DFT results

PBE predicts that CoPd in #166 has an enthalpy of formation of 0.10 eV/atom. PBE predicts that CuAuIn2 in Cmmm has an enthalpy of formation of -0.05 eV/atom.